MoCl5 adsorbed on bare α-quartz SiO2(0001), closed by siloxane bridges, coverage 0.70 per nm², intact by r²SCAN+rVV10 -> surface preparation energy (distortion to the adsorption geometry) 0.01 eV, deformation energy of the adsorbate 0.05 eV, adsorbate-slab interaction energy, excluding deformation energies -0.49 eV, E_ads,nl (nonlocal dispersion part of the adsorption energy) -0.36 eV, adsorption-induced change in zero-point energy 0.02 eV, largest harmonic wavenumber of the adsorbed species 466 cm-1